First-principles data

| compound | symmetry | system | functional | result |
|---|---|---|---|---|
| tetragonal NiBiO$_{4}$ | I4$_{1}$md, no. 109 | - | DFT-PBEsol | E$_{f}$ -0.8 eV/atom |
| orthorhombic ScMn$_{2}$B$_{6}$ | Immm, no. 71 | spins alternating (010) planes | DFT-PBEsol | DOS near E$_{F}$ (about ±0.4 eV) 0.401 states/eV per atom; largest on-site spin moment 0.735 Bohr magnetons; total energy relative to the ferromagnetically initialized calculation -5.49 meV per Mn atom |